Computed values

| compound | case | functional | remark | Gibbs energy of the third intermediate relative to the separated reactants (with the bond broken and nothing in its place, 25 °C) [kJ/mol] | Gibbs energy of the fourth transition state relative to the separated reactants (Ge-O forms and O-O breaks, 25 °C) [kJ/mol] | relative Gibbs energy of the post-reaction complex (25 °C, separated reactants as zero) [kJ/mol] |
|---|---|---|---|---|---|---|
| the aqueous oxidation of the Ge-Si bond of Ge(SiH3)(OH)2-SiH3 (a cluster model of SiGe) by HO2⁻ | 2 further explicit waters, etchant at 1 mol/L, multistep oxidation | r2SCAN-D4/SMD//B3LYP-D4 | this method missed its lab check | -8.5 | 0.3 | -458.6 |